rock-salt zinc monoxide (space group Fm-3m, No. 225), +1.5% uniaxial strain along [001], other dimensions held by DFT-PBEsol (remark: doubtful: two programs disagree under PBEsol) => theoretical E_gap 0.79 eV [experiment: unstrained ZnO (phase not stated): band gap = 3.44 eV (direct, extrapolated to 0 K)]
iron monoboride (FeB) (space group Cmcm, No. 63) by r2SCAN+SOC => theoretical E_gap 0.00 eV [experiment: FeB (Pnma): band gap = 0 eV (a metal, no gap)]
cubic BaF2 (space group Fm-3m) by AM05 => theoretical E_gap 7.06 eV [experiment: band gap = 10.59 eV]
Fe2Ga3 (space group P-3m1, No. 164) by HSEsol => theoretical E_gap 0.00 eV
SnSiC (space group Cm, No. 8), on the lattice of GeSiC by HISS+SOC => theoretical E_gap 0.00 eV
LaInSe2 (space group P21) by DFT-HSE06 => theoretical E_gap 0.55 eV
Ba3Zn2O5 (space group Immm, No. 71) by DFT-HSE06 => theoretical E_gap 1.50 eV
MnCo (space group P-6m2, No. 187) by PBEsol+DMFT => theoretical E_gap 0.00 eV
GaAl2BP4 (space group P3m1, No. 156), +1.5% biaxial strain in the (0001) plane by DFT-r2SCAN => theoretical E_gap 0.94 eV
HfCl2I2 (space group P2/c, No. 13) by HSE06+D3 => theoretical E_gap 3.44 eV
KSnP (space group P3m1, No. 156) by DFT-HSE06 => theoretical E_gap 1.47 eV
Sn2Cd3S2Te3 (space group R-3m, No. 166) by rVV10 => theoretical E_gap 0.00 eV
ScHfTi2N4 (space group P2/m, No. 10) by DFT-r2SCAN => theoretical E_gap 0.00 eV
Nb4N5 (space group I4/m, No. 87), +1.5% uniaxial strain along [100], other dimensions held by v2-sregTM => theoretical E_gap 0.00 eV
Rh3Ru (space group Pm-3m, No. 221) by r2SCAN+SOC => theoretical E_gap 0.00 eV
ordered In0.75Ga0.25P0.75As0.25 (space group Amm2, No. 38) by DFT-r2SCAN => theoretical E_gap 0.83 eV
Cd3Zn4S7 (space group R3m) by HSEsol+SOC => theoretical E_gap 2.35 eV
Sr2SnGaSi (space group Pm, No. 6) by PBEsol+D3 => theoretical E_gap 0.00 eV
Zr3NbC2N2 (space group P-6m2) by DFT-r2SCAN => theoretical E_gap 0.00 eV
ZrTi4HfN6 (space group P3m1, No. 156) by HSE12 => theoretical E_gap 0.00 eV
TiPtCu2 (space group P4/mmm, No. 123), on the lattice of HfPtCu2 by DFT-HSE06 => theoretical E_gap 0.00 eV
VMo2P3 (space group R32, No. 155) by vdW-DF-cx => theoretical E_gap 0.00 eV
Ga5NP4 (space group I-4, No. 82), on the lattice of Al5NP4 by WC => theoretical E_gap 1.46 eV
InSnAs (space group F-43m, No. 216) by DFT-HSE06 => theoretical E_gap 0.00 eV